Computed values

Within HSE06, Fe_Ga + H near the interface of amorphous SiO<sub>2</sub> on amorphous InGaZnO<sub>4</sub> (2.6 Å into the a-InGaZnO<sub>4</sub> from interface 1) (remark: one site in one model; this method missed its lab check) is found to have a 57Fe isotropic hyperfine interaction at the main spin-bearing atom, charge state +1 of -20.5 MHz.